Simulation summary

When a peroxide O-O dimer (self-trapped holes, defect charge +2) in amorphous In-Zn-O (1:2 In:Zn) (within a few Å of a VBM O site, initial bonds: O–Zn 1.87 Å, O–Zn 1.90 Å, O–Zn 1.92 Å) is calculated with HISS (remark: a learned potential made the glass; not checked against measurements, and a related check on crystals missed; a single hole may be bound too weakly; one site in one model), the correlation energy U including structural relaxation is -0.98 eV.

We ran HISS on an O vacancy near the interface of amorphous Al2O3 on bixbyite In2O3(001) (0.1 Å into the amorphous Al2O3 from interface 1, at a site bonded to 2 Al + 2 In) (remark: one site in one model; a nearby site is lower; a lower state of another sort isn't counted; includes a wider rearrangement of the stack; not converged with the cell's size; a lower structure may be missing; the same calculation in HSE06 missed its lab check) and found that its effective electron correlation energy, U_eff, of the defect in charge state +1 is -0.43 eV.

When the +2 charge state of the peroxide created when holes self-trap in an amorphous InGaZnO4 model cooled at 270 K/ps (within a few Å of an O site at E_V, initially d(O–Ga) = 1.86 Å, d(O–Zn) = 1.93 Å and d(O–In) = 2.09 Å) is calculated with DD-PBE0 (remark: a learned potential made the glass; not checked against measurements, and a related check on crystals missed; a single hole may be bound too weakly; one site in one model), the correlation energy U including structural relaxation is -0.62 eV.

We ran hybrid DFT (HSE06) on the self-trapped-hole peroxide state (q = +2) in a-In-Ga-Zn-O with In:Ga:Zn = 4:2:3 (on atoms near (within a few Å of) an O site of the highest valence state, which started with In bonds of 2.10, 2.11 and 2.17 Å and one Zn bond of 2.34 Å) (remark: a learned potential made the glass; not checked against measurements, and a related check on crystals missed; a single hole may be bound too weakly; one site in one model) and found that its correlation energy U including structural relaxation is -0.47 eV.

We ran hybrid DFT (HSE06) on the nitrogen-on-oxygen substitutional defect in amorphous indium-gallium-zinc oxide (In:Ga:Zn molar ratio of 1:3:2) (oxygen position formerly bound to gallium (1.84 Å), zinc (1.89 Å) and indium (2.16 Å)) (remark: a learned potential made the glass; not checked against measurements, and a related check on crystals missed; a single hole may be bound too weakly; one site in one model; may include the glass's own relaxation) and found that its correlation energy U including structural relaxation is 0.69 eV.

We ran DFT (r2SCAN) on oxygen interstitial defect in a-In-Zn-O, In/Zn = 1/1 (where, in charge state 0, a peroxide bond joins an O lying 2.12 Å from Zn and 2.19 Å from In to an O lying 2.25, 2.34 and 2.55 Å from three In atoms) (remark: a learned potential made the glass; not checked against measurements, and a related check on crystals missed; a single hole may be bound too weakly; one site in one model; includes a lasting rearrangement of the glass) and found that its correlation energy U including structural relaxation is -0.56 eV.

When interstitial O in amorphous Ga2O3 (at a site where it rests at charge 0 as a peroxide ion, with O bonded to Ga at 1.88 Å, Ga at 2.08 Å, and O bonded to Ga at 1.88 Å, Ga at 2.01 Å) is calculated with DFT (r2SCAN) (remark: a learned potential made the glass; not checked against measurements, and a related check on crystals missed; a single hole may be bound too weakly; one site in one model; a lower form of another sort isn't counted), the correlation energy U including structural relaxation is -0.60 eV.

We ran DFT (r2SCAN) on the nitrogen-on-oxygen substitutional defect in amorphous indium-gallium-zinc oxide (In:Ga:Zn molar ratio of 3:2:1) (site: O, original bonds: O–In 2.08 Å, O–In 2.13 Å, O–In 2.27 Å) (remark: a learned potential made the glass; not checked against measurements, and a related check on crystals missed; a single hole may be bound too weakly; one site in one model) and found that its correlation energy U including structural relaxation is -0.14 eV.

We ran DFT (r2SCAN) on the nitrogen-on-oxygen substitutional defect in amorphous indium-gallium-zinc oxide (In:Ga:Zn molar ratio of 1:2:1) (O site with bonds of 1.88 Å to Ga, 2.03 and 2.12 Å to Zn and 2.32 Å to In before substitution) (remark: a learned potential made the glass; not checked against measurements, and a related check on crystals missed; a single hole may be bound too weakly; one site in one model) and found that its correlation energy U including structural relaxation is -0.18 eV.

We ran HSE06+D3(BJ) on interstitial H near the interface of h-BN on monolayer MoS2 (3.6 Å into the h-BN from interface 2, bonded to 1 N at charge +1, bonded to 2 B at charge -1) (remark: one site in one model; includes a wider rearrangement of the stack; not converged with the cell's size; this method missed its lab check) and found that its effective electron correlation energy, U_eff, of the defect in charge state 0 is -1.45 eV.

When O vacancy close to the Al0.25Ga0.75N(0001)/Al2O3 interface (Al0.25Ga0.75N(000-1)/a-Al2O3, N face, interface 2, 1.1 Å into a-Al2O3, site coordinated by 3 Al) is calculated with HISS (remark: one site in one model; a nearby site is lower; a lower state of another sort isn't counted; the defect moves or rebonds away from this site; a lower structure may be missing; the same calculation in HSE06 missed its lab check), the effective electron correlation energy, U_eff, of the defect in charge state +1 is -0.36 eV.

When a-In-Ga-Zn-O (In:Ga:Zn = 2:1:3) containing an O_i defect (at a site where it rests at charge 0 as a peroxide ion, with O bonded to In at 2.15 Å, In at 2.27 Å, and O bonded to Zn at 1.93 Å, Zn at 2.07 Å) is calculated with HSE06 (relaxed in HSE06) (remark: a learned potential made the glass; not checked against measurements, and a related check on crystals missed; one site in one model), the correlation energy U including structural relaxation is -0.76 eV.

We ran HISS on near-interfacial oxygen vacancy in the SiO2/Si(110) system (d = 3.5 Å from interface 1 into a-SiO2, local coordination 2 × Si) (remark: one site in one model; not converged with the cell's size; the same calculation in HSE06 missed its lab check) and found that its effective electron correlation energy, U_eff, of the defect in charge state +1 is -1.10 eV.

We ran hybrid DFT (HSE06) on a silicon monovacancy near the interface of HfO2 with the (001) face of silicon (site coordinated to 4 Si in the Si layer, 1.7 Å below its upper (001) interface with HfO2 (interface 1)) (remark: one site in one model; the carrier is trapped on other atoms nearby; not converged with the cell's size; this method missed its lab check) and found that its effective electron correlation energy, U_eff, of the defect in charge state -1 is 0.38 eV.

We ran TASK on near-interface V_N, Si3N4 on the polar faces of GaN (6.0 Å into GaN from interface 2, N-polarity (000-1) face of GaN touching Si3N4, 4 bonds to Ga) (remark: one site in one model; the same calculation in HSE06 missed its lab check) and found that its effective electron correlation energy, U_eff, of the defect in charge state +2 is -0.12 eV, its effective electron correlation energy, U_eff, of the defect in charge state +1 is 2.82 eV and its effective electron correlation energy, U_eff, of the defect in charge state 0 is 0.00 eV.

When H interstitial near the interfaces of HfO2 on SiO2 on Si(110) (1.7 Å into the amorphous SiO2 from interface 4, the lower (110) face of Si against SiO2, bonded to 1 O at charge +1, bonded to 2 Hf at charge -1) is calculated with TASK (remark: one site in one model; the H stays a proton, with its electrons on the stack's own atoms; a charge may be bound only by the small cell; its depth differs with its charge; the same calculation in HSE06 missed its lab check), the effective electron correlation energy, U_eff, of the defect in charge state 0 is -1.62 eV.